Simulation summary

Within DFT (r2SCAN), Ir4Ge3 in P21/m, #11 is found to have a density ρ of 15.07 g/cm³, an energy above the convex hull of competing phases of 49 meV/atom, an E_coh of 5.97 eV/atom and a density of states at the Fermi level of 0.60 per eV per atom.
Mn2Ni3Ga in C2/m, #12 was studied in DFT (r2SCAN), where its modulus of rigidity (G) equals 71 GPa and its E equals 186 GPa.
YbSiBr6 in P-1, #2 was studied in r2SCAN+rVV10, where its volume equals 34.9 Å^3/atom.
Within DFT (r2SCAN), Nd2EuVSe6 in Pnn2, #34 (remark: 4f moments left out; the magnetic order is undecided) is found to have a total magnetic moment per atom of 0.42 Bohr magnetons per atom.
SnSi6 in C2/m, #12 was studied in DFT (r2SCAN), where its density ρ equals 3.15 g/cm³, its E_coh equals 4.42 eV/atom and its density of states at the Fermi level equals 0.065 per eV per atom.
RuSiO4 in C2/m, #12 was studied in DFT (r2SCAN), where its formation energy from the elements equals -1.94 eV/atom.
Within DFT (r2SCAN), In2RuO6 in P21212, #18 is found to have a density ρ of 6.46 g/cm³, an energy above the convex hull of competing phases of 66 meV/atom, an E_coh of 4.49 eV/atom and a density of states at the Fermi level of 0.21 per eV per atom.
Within DFT (r2SCAN), NiPdSi in P4/nmm, #129 is found to have a volume of 13.7 Å^3/atom.
HgSe2S4 in C2, #5 was studied in DFT (r2SCAN), where its volume equals 26.9 Å^3/atom.
Pt2IrO6 in P2/m was studied in DFT (r2SCAN) (remark: the magnetic order is undecided), where its μ_0M_s equals 0.03 T, its spin polarization ratio at the Fermi energy (absolute value) equals 37 % and its energy of the lowest non-ferromagnetic order relative to the ferromagnetic state equals 0.0 meV per magnetic atom.
Within r2SCAN+D4, the TiHg2 (0001) surface in P6/mmm, #191 is found to have a WF of 4.15 eV.
BiInO4 in P21/c, #14 was studied in DFT (r2SCAN), where its B_0 equals 152 GPa.
Within DFT (r2SCAN), FeGeO3(OH) in Cc is found to have a maximum local magnetic moment of 3.77 Bohr magnetons, a μ_0M_s of 0.00 T and an energy of the lowest non-ferromagnetic order relative to the ferromagnetic state of -134 meV per magnetic atom.
ThScNi in Ima2, #46 was studied in DFT (r2SCAN), where its formation energy from the elements equals -0.22 eV/atom.
Within DFT (r2SCAN), Mn2Pt in Cmcm, #63 is found to have a modulus of rigidity (G) of 70 GPa and an E of 180 GPa.
Within r2SCAN+rVV10, Pt3P7 in P1, #1 is found to have a volume of 16.1 Å^3/atom.
MnFeF5 in Pmma, #51 was studied in r2SCAN+U, where its density ρ equals 3.67 g/cm³.
Within DFT (r2SCAN), Ba3MoN3 in P63/m, #176 is found to have a total magnetic moment per atom of 0.00 Bohr magnetons per atom.
Ba3MoS6 in P-1, #2 was studied in DFT (r2SCAN), where its density ρ equals 3.62 g/cm³, its energy above the convex hull of competing phases equals 206 meV/atom and its E_coh equals 4.51 eV/atom.
NbIn5Al in Pmm2, #25 was studied in DFT (r2SCAN), where its total magnetic moment per atom equals 0.00 Bohr magnetons per atom.
Within r2SCAN+U, Zn2GeO4 in I-42d (no spin) is found to have a formation energy from the elements of -1.82 eV/atom.
Within DFT (r2SCAN), TiCrGe in Pnma, #62 is found to have a modulus of rigidity (G) of 80 GPa and an E of 195 GPa.
Within DFT (r2SCAN), HfNbSi2 in Pmn21, #31 is found to have a density ρ of 8.45 g/cm³, an energy above the convex hull of competing phases of 70 meV/atom, an E_coh of 6.26 eV/atom and a density of states at the Fermi level of 0.40 per eV per atom.
Na3SiB3O8 in P-4, #81 was studied in DFT (r2SCAN), where its total magnetic moment per atom equals 0.00 Bohr magnetons per atom.